[r2SCAN with HSE06's shift] amorphous SiAlYON (19.8 at.% Si, 13.1 at.% Al, 6.7 at.% Y, 42.2 at.% O and 18.1 at.% N) (remark: a learned potential made the glass): calculated optical band gap E_g from the Tauc plot = 5.07 eV, RI at 633 nm = 1.796
[HSE06 hybrid DFT] amorphous Sb24Ge11.5S41.3Se23.2 (remark: a learned potential made the glass): calculated band gap excluding tail states = 2.38 eV
[r2SCAN+rVV10] amorphous SiYON (35.6 at.% Si, 1.9 at.% Y, 39.4 at.% O and 23.1 at.% N) (remark: a learned potential made the glass): mass density (ρ) = 2.806 g/cm³, E-modulus = 136 GPa, average coordination number of the cations = 4.10, mean nearest-neighbour bond distance = 1.726 Å, energy of formation ΔE_f = -2.21 eV per atom
[r2SCAN with HSE06's shift] amorphous S-Ge-Te (28 at.% Ge and 22 at.% Te, balance S) (remark: a learned potential made the glass; this method failed a lab check: Tauc gap, between like materials): calculated optical band gap E_g from the Tauc plot = 1.25 eV
[r2SCAN+rVV10] amorphous silicon potassium magnesium oxide (K/(Si+K+Mg) = 0.26, Mg/(Si+K+Mg) = 0.06) (remark: a learned potential made the glass): mass density (ρ) = 2.307 g/cm³, E-modulus = 48.0 GPa, average coordination number of the cations = 4.77, mean nearest-neighbour bond distance = 2.123 Å, energy of formation ΔE_f = -2.88 eV per atom
[r2SCAN+rVV10] amorphous silicon potassium phosphorus oxide (K/(Si+K+P) = 0.3, P/(Si+K+P) = 0.09) (remark: a learned potential made the glass): mass density (ρ) = 2.275 g/cm³, E-modulus = 37.3 GPa, average coordination number of the cations = 4.83, mean nearest-neighbour bond distance = 2.151 Å, energy of formation ΔE_f = -2.79 eV per atom
[r2SCAN+rVV10] amorphous Sb35Ge8Se47Te10 (remark: a learned potential made the glass): mass density (ρ) = 5.221 g/cm³, E-modulus = 19.8 GPa, average CN = 2.61, mean nearest-neighbour bond distance = 2.650 Å, energy of formation ΔE_f = -0.136 eV per atom
[r2SCAN meta-GGA] amorphous Co-B (34 at.% B, balance Co) (remark: a learned potential made the glass): mass density (ρ) = 7.962 g/cm³, average CN = 11.8, mean nearest-neighbour bond distance = 2.315 Å, energy of formation ΔE_f = -0.0243 eV per atom
[r2SCAN+rVV10] amorphous Ge-Te-Sb-S (27 at.% Te, 20 at.% Sb and 18 at.% S, balance Ge) (remark: a learned potential made the glass): mass density (ρ) = 5.150 g/cm³, E-modulus = 30.3 GPa, average CN = 3.00, mean nearest-neighbour bond distance = 2.638 Å, energy of formation ΔE_f = -0.0151 eV per atom
[r2SCAN+rVV10] amorphous SiCN (atomic ratio Si:C:N = 10:83:7, 3.096 g/cc) (remark: a learned potential made the glass): E-modulus = 497 GPa, average CN = 3.61, mean nearest-neighbour bond distance = 1.580 Å, energy of formation ΔE_f = 0.503 eV per atom, hydrostatic stress (compression positive) = 12 GPa
[r2SCAN+rVV10] amorphous Ge18Sb8Se74 (remark: a learned potential made the glass): mass density (ρ) = 4.396 g/cm³, E-modulus = 15.5 GPa, average CN = 2.45, mean nearest-neighbour bond distance = 2.426 Å, energy of formation ΔE_f = -0.132 eV per atom
[r2SCAN with HSE06's shift] amorphous S-As-Ag (17 at.% As and 10 at.% Ag, balance S) (remark: a learned potential made the glass): RI at 1550 nm = 2.538